First-principles data

formula	symmetry	method	remark	result
InB5N6	P-6m2	DFT (LDA)	doubtful: it includes the strain energy of another functional's geometry	E_f 0.21 eV per atom
monoclinic WNb3	P2/m, #10	PET-OMat-S (machine-learned potential)	without LO-TO splitting	maximum zone-center phonon frequency (no LO-TO splitting) 223 cm-1